First-principles data

With SevenNet-l3i5 (machine-learned potential), we obtain for the (010) surface of BaPtAuBiSb (P21/m) (4.8 Å film) a surface energy σ of 0.29 J/m2. Calculations on the (010) HgGa2Se2 surface (C2/m, No. 12) (film thickness 7.5 Å) with DFT-r2SCAN yield an ionization potential (IP) of 4.75 eV. Calculations on TaNb5W2 (I4/mmm) with HISS yield a theoretical band gap of 0.00 eV. With DFT-HSE06, we obtain for Ti2CoIrGe2 (Pmc2_1, No. 26) a near-Fermi-level density of states (DOS, window half-width ≈ 0.4 eV) of 0.501 states/eV per atom and an E_mix (ref. TiIrGe and TiCoGe, both Pnma) of 4.976 meV per atom. Calculations on SrLiBiTe3 (P21/m) with DFT-r2SCAN yield an average volume per atom of 33.3 Å³/atom. With mTASK, we obtain for the (010) SrAuSbTe3 surface (P2_1/m, No. 11) (film thickness 8.8 Å) an ionization potential (IP) of 4.51 eV. Calculations on La4Ir2Rh (C2/m) with DFT-PBEsol yield a ΔHf of -0.60 eV/atom. Calculations on a neutral palladium-site vacancy in RuPdAs (F-43m, No. 216) (48-atom supercell, elemental reference states) with PET-MAD-S 1.6 (machine-learned potential) yield an E_form of 1.15 eV. With PET-OMat-S+D3(BJ) (machine-learned potential), we obtain for InGa2AlSe6 (C2/c, No. 15) (remark: without LO-TO splitting) a highest optical phonon frequency at Γ of 306 1/cm. Calculations on Ca2ScSbO6 (Fm-3m) with r²SCAN-L yield a theoretical band gap of 4.29 eV. With TM, we obtain for IrPS3Se (P-1) a theoretical maximum bandgap in the neighbourhood of the Fermi energy of 1.401 eV and a theoretical highest occupied to lowest unoccupied eigenvalue gap of 1.401 eV. With r²SCAN+rVV10, we obtain for the (10-10) surface of La3NiSn (P63/mmc) (19.2 Å film) a surface energy σ of 0.78 J/m2. Calculations on MgCd2Y3PtCu2 (Amm2, No. 38) with PET-OMat-S (machine-learned potential) yield a vt (polycrystal) of 1.892 km/s and a Debye characteristic temperature from elastic data of 227.1 K. Calculations on thallium-site mercury in Pd3TlH (Pm-3m, No. 221) (site fraction 1/7) with SevenNet-0 (machine-learned potential) yield an energy of substitution of 0.18 eV. With r²SCAN+D3(BJ), we obtain for a free-standing 2D crystal of HfSeTe (Pm, No. 6) (1 ML) a near-Fermi-level density of states (DOS, window half-width ≈ 0.2 eV) of 0.099 states/eV per atom. With HSE06+D3, we obtain for a sheet of NiO2 (P63mc) (2 layers) a CBM effective mass of 0.78 m0.